{"formula": "gaseous Ir(NMe2)3", "case": "name: tris(dimethylamido)iridium", "xc": "ωB97M-V//ωB97X-D3(BJ)", "Ir 5d character of the added electron's orbital in the geometry-optimised anion [%]": 51, "N 2p character of the added electron's orbital in the geometry-optimised anion [%]": 24, "H 1s character of the added electron's orbital in the geometry-optimised anion [%]": 7, "Ir 6s character of the added electron's orbital in the geometry-optimised anion [%]": 6, "N 2s character of the added electron's orbital in the geometry-optimised anion [%]": 6, "excess-electron orbital weight outside the occupied free-atom shells (relaxed anion) [%]": 4}